Computed values

1. FeGa3Ge2Y3 (P-62m, #189): r2SCAN plasma frequency 0.55 eV, rms Fermi velocity 1.51 ×10⁵ m/s, resistivity times mean free path 303 ×10⁻¹⁶ Ω m², lowest plasma frequency 0.49 eV, highest plasma frequency 0.64 eV, resistivity times mean free path along best axis 213 ×10⁻¹⁶ Ω m²
2. Sr2Zn3Ga4Sn (P-4m2): r2SCAN plasma frequency 4.85 eV, rms Fermi velocity 8.30 ×10⁵ m/s, resistivity times mean free path 18.8 ×10⁻¹⁶ Ω m², lowest plasma frequency 2.38 eV, highest plasma frequency 5.70 eV, resistivity times mean free path along best axis 14.1 ×10⁻¹⁶ Ω m²